Simulation summary

formula; symmetry; theory; result; experiment
Cs2K2AuSb; P-6m2; r²SCAN+rVV10; "density ρ 4.62 g/cm3; energy above the convex hull of competing phases 55 meV/atom; cohesive energy (E_coh) 2.12 eV atom⁻¹"; -
Li2TlSbF6; R3; rev-vdW-DF2; "density ρ 4.46 g/cm3; energy above the convex hull of competing phases 100 meV/atom"; -
NaCrVF6; P42nm; DFT-r2SCAN; "density ρ 3.63 g/cm3; energy above the convex hull of competing phases 7 meV/atom; cohesive energy (E_coh) 4.70 eV atom⁻¹"; -
Bi2O3 (bismuth oxide); P63mc; DFT-PBE; "density ρ 9.77 g/cm3; energy above the convex hull of competing phases 61 meV/atom; cohesive energy (E_coh) 4.02 eV atom⁻¹"; "Bi2O3 (P21/c): cohesive energy = 3.61 eV per atom (heats of formation); Bi2O3 (bismite, P21/c): density = 9.37 g/cm³"
CoInO3; P63mc; r²SCAN+U; "density ρ 6.53 g/cm3; energy above the convex hull of competing phases 115 meV/atom"; -
CoMnMoO6; P42nm; r²SCAN+rVV10; "density ρ 5.64 g/cm3; energy above the convex hull of competing phases 28 meV/atom; cohesive energy (E_coh) 5.42 eV atom⁻¹"; -
Ge2H7Cl3; P1; rev-vdW-DF2; "density ρ 1.95 g/cm3; energy above the convex hull of competing phases 106 meV/atom"; -
monoclinic vanadium dioxide; P21/c; r²SCAN+U; "density ρ 4.64 g/cm3; energy above the convex hull of competing phases -17 meV/atom"; density = 4.65 g/cm³